Calculated properties

When CsNi3PbS2 (space group R-3m, #166) is calculated with the learned potential PET-OMATPES, at its own relaxed structure and not DFT's, the V_0 (MLIP-relaxed structure) is 24.58 Å^3/atom, the ML-potential energy of formation for structures optimised with the same potential is -0.498 eV/atom and the MLIP energy above competing phases (MLIP-relaxed structures) is 82 meV per atom.